Simulation summary

formula & space group & theory & remark & result \\
\hline
ThMnI$_6$ & #163 & r2SCAN+U+rVV10 & the magnetic order is undecided & net magnetization 0.00 μ_B/atom \\
V$_2$Na$_3$Te$_2$O$_{12}$ & #1 & r2SCAN & - & net magnetization 0.05 μ_B/atom \\
MoCrF$_6$ & #148 & r2SCAN with spin-orbit coupling in second variation & - & r2SCAN orbital moment on the atom with the largest magnetic moment -0.025 μ_B \\
PtAg$_2$Cl$_6$ & #148 & r2SCAN+rVV10 & - & V/N 22.1 Å3/atom \\